PBEsol gives Pb2Sn2Se3Te in Pmmm a cell volume per atom of 28.6 Å^3/atom. SevenNet-l3i5 (machine-learned potential) gives hexagonal La2PtRhP2 in #187 a cell volume per atom of 21.1 Å^3/atom. HSE06 gives rhombohedral Hf2PtNiGe2 in #160 a cell volume per atom of 17.9 Å^3/atom. r2SCAN+D4 gives orthorhombic RbNaH2 in #38 a cell volume per atom of 20.2 Å^3/atom.